Computed values

r2SCAN+rVV10 predicts that a surface Al atom (bonded to F and 3 N; 1.7 Å below the adsorbate-free surface's top heavy atom) beside intact adsorbed EtSH on AlN(0001) with 75% F coverage relative to the top-layer Al sites (coverage 1.00 per nm²) (remark: the slab has an unscreened polarization field; a bond of the surface opens) has a d_Al-F of 1.66 Å, a shortest Al–N bond of 1.89 Å and a distance from Al to its farthest bonded N neighbor of 1.91 Å.